Simulation summary

AlAsO3 (space group Pnma), temperature: 300 by Boltzmann equation in the hybrid HSE06 => directionally averaged HSE06 κ_L at 300 K 4.99 W/(m K), HSE06 Boltzmann-transport lattice thermal conductivity κ_l along the poorest-conducting direction at 300 K 4.49 W/(m K), HSE06 Boltzmann-transport lattice thermal conductivity anisotropy (highest/lowest direction) at 300 K 1.19, HSE06-BTE average phonon linewidth normalized by frequency at 300 K 3.30 %, off-diagonal share of the lattice thermal conductivity at 300 K in an HSE06 BTE calculation 13.00 %
PbMo6S8 (lead molybdenum sulfide) (space group R-3), (10-11) surface plane by DFT-r2SCAN => surface energy 0.44 J/m2